Calculated properties

## La2PtSi3 (space group Imm2)
PET-OMAD-S (machine-learned potential) results
V/N: 21.0 A^3/atom